{"formula": "diamond cubic Si", "sg": "Fd-3m", "case": "Au on Si's site next to B on Si's site, charge +1, spin 1/2, about C3v symmetry, nucleus: Si with 4 Si at 2.35 to 2.38 Å, 6.2 Å from the atom with the most spin, mean of 3 alike", "xc": "PBEsol on HSE06 geometries", "remark": "sensitive to the k-mesh; the isotropic part lacks core polarization", "Si-29 contact hyperfine constant [MHz]": -9.36, "²⁹Si anisotropic hyperfine parameter b (with A∥ = a + 2b) [MHz]": -3.49}